Task: estimate the r2SCAN+rVV10 result for Na3NdBr6 (R-3).
Answer: mean atomic volume 31.2 Å³ per atom